First-principles data

c-BP, Cr(B) center, defect conc. 1E20/cm³, zero charge, 3 unpaired e⁻ by r²SCAN + T-matrix and Boltzmann transport (remark: this method missed its lab check; leaves out scattering by the defect's spin or reorientation; rough, as its electronic state depends on the k-points) → phonon heat conductivity at a temperature of 200 K 116 W m⁻¹ K⁻¹, phonon heat conductivity at a temperature of 400 K 79.2 W m⁻¹ K⁻¹, phonon heat conductivity at a temperature of 600 K 62.9 W m⁻¹ K⁻¹
the aqueous cleavage of the Si-H bond of Si(SiH3)3-H (a cluster model of silicon) by HF with H3O⁺, 3 further explicit waters, etchant at 1 mol/L, its parts already together, direct path with no adduct by LC-ωPBE-D3(BJ)/SMD//B3LYP-D4 (remark: this method missed its lab check) → free energy of the pre-reaction complex with respect to the isolated reactants at 25 °C 31.5 kJ mol⁻¹, ΔG‡ vs. separated reactants (Si–F formation, Si–H cleavage, 3 H transfers, 25 °C) 117.4 kJ mol⁻¹, Gibbs energy ΔG of the post-reactive complex relative to the reactants at infinite separation (25 °C) -12.3 kJ mol⁻¹
O-vacancy defect in an a-In-Zn-O film composition of In:Zn = 5:1 (atomic), 174-atom model no. 4 by r2SCAN (remark: a learned potential made the glass; not checked against measurements) → arithmetic mean of the locally relaxed energies at all O sites, relative to the lowest-energy form found, at charge +2 1.35 eV, standard deviation of the energy over all O sites at charge +2, each only locally relaxed 0.58 eV
gaseous Ti(NMe2)2⁻, doublet, anion of: bis(dimethylamido)titanium by ωB97X-D3(BJ) → ZPE 4.388 eV
substrate-free HfO2 film with a thickness of 6 cation layers, cut parallel to the (010) plane of the polar Pca21 crystal, polar axis along c, 1 HF adsorbed on each surface per 26 Å² cell by one-shot HSE06 on r²SCAN+rVV10 orbitals and geometries (remark: this method missed its lab check; sensitive to the arrangement of H; the k-mesh can miss a band edge) → bulk-referenced ionization potential (average of the two surfaces) 9.05 eV
α-cristobalite SiO2(101) with 4.9 F per nm², etch step (*O)2SiF2 + CF2(g) → (*O)SiF2-CF2-*O (CF2 inserting into the Si-O back bond; once the site has reacted with 1 HF), 1.63 nm² cell by HSE06-D3(BJ)//r²SCAN+rVV10 with a ωB97M-V cluster correction (remark: not checked against measurements) → binding energy of the reactant to the surface (negative if bound) -0.19 eV, ΔE (separated reactants → product) -0.52 eV
gas-phase dissociative electron attachment e⁻ + MoMeCl → MoCl + CH3⁻ by r²SCAN-D4//ωB97X-D3(BJ) (remark: not checked against measurements) → thermochemical threshold at 0 K 2.35 eV
dissociation of adsorbed SiBrCl3 into SiCl3* and Br* on Si-terminated C54 TiSi2(111) by optB88-vdW//rev-vdW-DF2 (remark: not checked against measurements) → ΔE of reaction with adsorbates at infinite separation -0.83 eV
otherwise H-passivated Si(111) surface, reaction Cl* + H* → HCl(g) (recombinative desorption) at two neighbouring top atoms (Si-Cl and Si-H), periodic surface cell, 1.15 nm² by r²SCAN+rVV10 (remark: the saddle may be that of another motion) → R(Cl-H) in the transition-state geometry, new bond 1.29 Å, d(Si–H) at the TS (bond cleaved) 4.59 Å, d(Si–Cl) at the TS (bond cleaved) 2.65 Å, lower bound on the size of the imaginary frequency along the reaction coordinate at the TS 197 1/cm
Pca2₁ HfO2 with 12.5% Ce on the cation sites, no applied stress, one quasirandom Hf28Ce4O64 supercell, single-domain homogeneous reversal, Pbcm-mediated, O crossing from one side of the cation planes to the other by r²SCAN+rVV10 → saddle-point volume per cation site 33.36 Å3, calculated electronic band gap (at the transition state) 2.24 eV
amorphous gallium-zinc oxide (1:2 Ga:Zn), Zn atom (neighbours O at 1.92, 1.97 and 1.98 Å; nearest metal Ga at 2.86 Å; 1.73 Å from the defect) at an O vacancy (charge +1; the missing O was bonded to 2 Ga and 2 Zn; nearest metals Zn at 1.7 Å, Ga at 1.8 Å, Ga at 2.2 Å, Zn at 2.9 Å and Ga at 3.6 Å) by HSE06 on r²SCAN geometries (remark: a learned potential made the glass; this form is never the stable one in HSE06) → atomic s spin population ρ_s in the PAW sphere 0.029 electrons, atomic p spin population (PAW sphere) 0.036 electrons, l = 2 spin population in the atom's PAW augmentation sphere 0.016 electrons
sapphire (Al2O3), Mg(Al) center, energetically preferred configuration in each charge state by HSEsol (remark: the supercell may bias an open shell's anisotropy; not checked against measurements) → gradient of formation energy against tensile biaxial strain, (001) plane, charge +1, p-type limit (E_F at VBM) -108 meV/%, strain derivative of the defect formation energy for uniaxial stress along [100] (tensile strain positive), charge state +1, E_F at the VBM, minimum over defect orientations -50 meV/%, strain coefficient of the formation energy (tension positive) for uniaxial loading along [100] with free lateral relaxation, most positive over orientations, charge +1, Fermi level at E_V -23 meV/%